Formula & Symmetry & Theory & Density of states within about 0.2 eV of the Fermi energy [states/eV per atom] \\
\hline
tetragonal Cs2Sc2Bi2S & #139 & DFT (LDA) & 0.312 \\